Computed values

ωB97M-V//r2SCAN+rVV10 predicts that hexafluoroacetylacetone (enol) adsorbed on a free monolayer of MoS2, with one top S in 16 missing (coverage 0.72 × 10¹⁴ cm⁻², molecular state) (remark: not checked against measurements) has an Ead (negative values indicate attraction to the surface) of -0.69 eV.
rev-vdW-DF2 gives RhF6 adsorbed on Al/Rh-terminated RhAl(110) (remark: this method missed its lab check; some starts fell apart, so it may be short-lived) an adsorption energy, with more negative values meaning stronger binding of -5.40 eV and a formation energy, ΔE_form, using solid Rh, HF gas and H₂ gas as references of 1.90 eV.
RPBE predicts that CF adsorbate on the clean (0001) surface of cobalt (coverage 1.19 × 10¹⁴ cm⁻², molecular state) (remark: the same calculation in r2SCAN+rVV10 missed its lab check) has an Ead (negative values indicate attraction to the surface) of -4.15 eV.
r2SCAN+rVV10 predicts that trimethyl(pyrrolidino)silane adsorbed on TiN(111), with a full layer of O in the places of the next N, and H on one O in three (coverage 1.08 per nm², intact) (remark: not checked against measurements; an idealized termination; at best metastable, as a reacted form is lower in r2SCAN+rVV10) has an Ead (negative values indicate attraction to the surface) of -0.76 eV.
rev-vdW-DF2//r2SCAN+rVV10 predicts that GaCl3 adsorbed on hydroxylated anatase TiO2(001), with 4.7 terminal OH per nm² (coverage 0.78 per nm², intact) (remark: not checked against measurements; the real surface's reconstruction is left out; counts from the monomer, though the vapour can be largely dimers) has an Ead (negative values indicate attraction to the surface) of -1.50 eV.
RPBE-D3//r2SCAN+rVV10 predicts that atomic F adsorbed on Si(100)-(2×1), with one H on each dimer atom (coverage of 0.85 nm⁻²) (remark: not checked against measurements; a bond of the surface opens) has an Ead (negative values indicate attraction to the surface) of -3.59 eV and an adsorption energy referenced to half a gas-phase F₂ molecule of -2.61 eV.
HSE06-D3//r2SCAN+rVV10 predicts that EtSH adsorbed on hydroxylated bixbyite In2O3(111), with 3.4 bridging OH per nm² (coverage 0.56 × 10¹⁴ cm⁻², molecular state) (remark: not checked against measurements; at best metastable, as a reacted form is lower in r2SCAN+rVV10) has an Ead (negative values indicate attraction to the surface) of -0.87 eV.
r2SCAN+rVV10//rev-vdW-DF2 predicts that I(ads) on Al₃Sc(111) with Al/Sc termination and 12.1 N(ads) per nm² already present (1.16 nm² of surface per periodic cell) (remark: the same calculation in rev-vdW-DF2 missed its lab check on clean surfaces; the surface itself rearranges; the layer has a lower arrangement that the search missed; may include a further rebuilding of the surface) has an adsorption energy, with more negative values meaning stronger binding of -3.77 eV and an adsorption energy relative to that on the clean surface (positive = destabilized) of -0.67 eV.
optB88-vdW//rev-vdW-DF2 gives the AlH(CH₃)₂ adsorbate on the NiAl(110) slab with mixed Al–Ni termination and a pre-existing Cl adlayer of 7.5 atoms/nm² (0.94 nm² of surface per periodic cell) (remark: the same calculation in rev-vdW-DF2 missed its lab check on clean surfaces; the layer rearranges into a higher form than its reference, and a lower one may exist) an adsorption energy, with more negative values meaning stronger binding of -1.65 eV and an adsorption energy relative to that on the clean surface (positive = destabilized) of 0.07 eV.
RPBE//rev-vdW-DF2 predicts that surface-bound SiF₃N(CH₃)₂ on silicon-terminated NiSi₂(111) (remark: the same calculation in rev-vdW-DF2 missed its lab check) has an adsorption energy, with more negative values meaning stronger binding of 0.26 eV and a formation energy with respect to gaseous CH₄, NH₃, SiH₄, HF and H₂ of -1.38 eV.
HSE06-D3//r2SCAN+rVV10 gives HfCp(NMe2)3 adsorbed on hydroxylated monoclinic HfO2(-111), with 2.3 terminal OH, 2.3 bridging OH and 2.3 H2O per nm² (coverage 0.76 × 10¹⁴ cm⁻², molecular state) (remark: not checked against measurements) an Ead (negative values indicate attraction to the surface) of -1.24 eV.
rev-vdW-DF2 predicts that Ru(dmbd)(CO)3 adsorbed on Ru(0001) (dmbd: 2,3-dimethylbutadiene) (remark: this method missed its lab check; a ligand is bound by another atom than usual; some starts fell apart, so it may be short-lived) has an adsorption energy, with more negative values meaning stronger binding of -3.77 eV and a ΔE_form (ref. Ru(s), CH₄(g), H₂O(g), H₂(g)) of 7.43 eV.
rev-vdW-DF2//r2SCAN+rVV10 gives HfCl4 adsorbed on bare β-Si3N4(10-10) (coverage 0.76 per nm², intact) (remark: not checked against measurements; partly dissociated, with a bond stretched by over 18%; at best metastable, as a reacted form is lower in r2SCAN+rVV10) an Ead (negative values indicate attraction to the surface) of -1.83 eV.
RPBE-D3//r2SCAN+rVV10 predicts that AlCl3 adsorbed on bare monoclinic ZrO2(-111) (coverage 0.75 per nm², intact) (remark: not checked against measurements; counts from the monomer, though the vapour can be largely dimers; at best metastable, as a reacted form is lower in r2SCAN+rVV10) has an Ead (negative values indicate attraction to the surface) of -2.88 eV.
ωB97M-V//r2SCAN+rVV10 gives GaMe3 adsorbed on amorphous SiO2 with 4.1 F per nm² (coverage 0.69 × 10¹⁴ cm⁻², molecular state) (remark: not checked against measurements; one small patch, and a learned potential made the glass; the surface is metastable, as it has a lower form) an Ead (negative values indicate attraction to the surface) of -0.59 eV.
vdW-DF2 predicts that HBr/NiSi(010), clean surface, Pnma setting (b shortest) (coverage 0.89 × 10¹⁴ cm⁻², molecular state) (remark: not checked against measurements; the thin slab distorts; the surface is metastable, as it has a lower form; at best metastable, as a reacted form is lower in r2SCAN+rVV10) has an Ead (negative values indicate attraction to the surface) of -0.19 eV.